a free-standing (111) film of 5 cation layers cut from non-polar orthorhombic (Pbcn) Hf0.5Zr0.5O2, indexed on a 4.9 × 5.7 × 5.2 Å cell, Hf and Zr in alternate planes, with 2 × (O replaced by 2 F) on each face per 48 Å² cell | r2SCAN on r2SCAN+rVV10 geometries (remark: not checked against measurements) | E$_{surf}$ (mean of both faces, relative to the crystal and free HF and H2O at 0 K): -0.28 J/m² | excess energy over the bulk monoclinic (P21/c) polymorph and free HF and H$_2$O molecules at 0 K: 23.7 meV per cation | parent-crystal ΔE vs. bulk monoclinic (P21/c): 107.4 meV per cation | absolute difference in E$_{vac}$ between the top and bottom surfaces: 0.06 eV